{"formula": "calcium zinc silicide (CaZn2Si2)", "sg": "I4/mmm", "xc": "r²SCAN, from the Fermi surface", "directionally averaged Drude plasma energy [eV]": 4.04}
{"formula": "Sb3Se4", "sg": "C2/m", "xc": "r²SCAN+rVV10, from the Fermi surface", "directionally averaged Drude plasma energy [eV]": 2.24}
{"formula": "mitrofanovite Pt3Te4", "sg": "R-3m", "xc": "r²SCAN+D4, from the Fermi surface", "directionally averaged Drude plasma energy [eV]": 4.40}
{"formula": "copper silicide (Cu2Si)", "sg": "P6_3/mmc", "xc": "r²SCAN, from the Fermi surface", "directionally averaged Drude plasma energy [eV]": 6.37}
{"formula": "AsTe2", "sg": "P-3m1", "xc": "r²SCAN+D4, from the Fermi surface", "directionally averaged Drude plasma energy [eV]": 9.17}
{"formula": "YPd2Sb", "sg": "Fm-3m", "xc": "r²SCAN, from the Fermi surface", "directionally averaged Drude plasma energy [eV]": 3.53}
{"formula": "Sc2NS", "sg": "R-3m", "xc": "r²SCAN, from the Fermi surface", "directionally averaged Drude plasma energy [eV]": 4.32}
{"formula": "tantalum niobium boride (Ta2NbB2)", "sg": "P4/mbm", "xc": "r²SCAN, from the Fermi surface", "directionally averaged Drude plasma energy [eV]": 4.70}